DFT results

Within r2SCAN, hafnium-site scandium (site 1 of 2) in NbTiHf2Si8 [Pm, #6] (sublattice concentration 1/4) is found to have a lattice parameter a of 7.203 Å, a unit cell dimension b of 3.611 Å, a unit cell dimension c of 7.333 Å, a mean distance between the dopant and its 10 nearest neighbours of 2.776 Å and a relative change in mean atomic volume of 0.312 %. Within rev-vdW-DF2, ordered Sn0.5Ge0.5S [P2_1/c, #14] is found to have an average volume per atom of 22.8 Å³/atom. Within r2SCAN+rVV10, Ga2CoZr [Cmcm, #63] is found to have an average volume per atom of 15.0 Å³/atom. Within HSE06, the (10-10) surface of Ca3Pt2In3 [P-62m] (6.4 Å film) is found to have a work function φ of 2.96 eV. Mg4Cd3Hg3S2Se8 [Pm] was studied in HSE06, where its median photon energy of the optical transitions equals 6.030 eV. Within PBEsol, the (100) IrBa3O7 surface [P4/mbm, #127] (11.6 Å thick film) is found to have a magnetic moment of 0.09 μB/atom. Hafnium-site yttrium in Nb2HfC2 [C2/m, #12] (sublattice concentration 1/7) was studied in LDA, where its density of electronic states g(E) within roughly 0.4 eV on either side of the Fermi level equals 0.365 states/eV per atom. BiMg2Ba2AsH2 [P2_1/m, #11] was studied in r2SCAN (remark: doubtful), where its electron band mass equals 0.58 m0. Within r2SCAN, Mg3Ga [Pm-3m] is found to have a density of electronic states g(E) within roughly 0.2 eV on either side of the Fermi level of 0.363 states/eV per atom and an avg. Fermi velocity v_F of 10.44 10⁵ m/s. In3Zn6YLa2Mg3 [F222, #22] was studied in PBEsol, where its density of electronic states g(E) within roughly 0.4 eV on either side of the Fermi level equals 0.536 states/eV per atom and its energy of mixing ΔE_mix (reference states: MgLaZn2In and MgYZn2In, both in space group F222) equals 2.046 meV per atom. TaHf2Se3Te3 [Cm, #8] was studied in rVV10, where its density of electronic states g(E) within roughly 0.4 eV on either side of the Fermi level equals 0.423 states/eV per atom. Within PBEsol, VNb2S6 [Cm, #8] is found to have a density of electronic states g(E) within roughly 0.4 eV on either side of the Fermi level of 0.581 states/eV per atom, a spin polarization ratio near the Fermi energy of -13.42 % and a largest local spin magnetic moment μ_spin of 1.157 μB.